Simulation summary

Formula & Space group & Theory & Remark & E_form [eV atom⁻¹] & experiment \\
\hline
Lu4TeS5 & Pm & PET-MAD-S 1.6 (machine-learned potential) & - & -2.2 & - \\
ZrNb2WS8 & P3m1 & r2SCAN & doubtful: it includes the strain energy of another functional's geometry & -1.2 & - \\
Zr3S3Se2Te & R3 & rVV10 & - & -1.4 & - \\
BaSrMg4As4 & C2/m & PET-OMAD-S (machine-learned potential) & - & -0.9 & - \\
Ca2La4Pb2ON & I4/mmm & LDA & doubtful: it includes the strain energy of another functional's geometry & -1.4 & - \\
Al6P3As2Sb & P3m1 & LDA & - & -0.4 & - \\
Ti3Pt3PbSi2 & Imm2 & AM05 & doubtful: it includes the strain energy of another functional's geometry & -0.8 & - \\
Ca2Ni3Au & R-3m & PBEsol & - & -0.3 & - \\
Cd3Y6Al2In & Immm & PBEsol & - & -0.4 & - \\
Nb2ZrC3 & Immm & HSE06 & - & -0.8 & - \\
AgGaTe2 & R3m & PET-OMat-S (machine-learned potential) & - & -0.2 & AgGaTe2 (I-42d): formation enthalpy -119.6 kJ/mol (298 K, EMF) \\
Hf2ZrTiN4 & Pmm2 & PBEsol & - & -1.9 & - \\